Calculations on cubic ZrN [Fm-3m] (in biaxial tension in (110), equal strains in the plane, free along its normal) with r2SCAN meta-GGA (remark: past the first instability in r2SCAN) yield a d(Zr–N) of the most stretched bond at biaxial strain ε = 22% of 2.797 Å, a d(Zr–N) of the most stretched bond at biaxial strain ε = 24% of 2.843 Å, a d(Zr–N) of the most stretched bond at biaxial strain ε = 26% of 2.889 Å, a d(Zr–N) of the most stretched bond at biaxial strain ε = 28% of 2.935 Å and a d(Zr–N) of the most stretched bond at biaxial strain ε = 30% of 2.981 Å.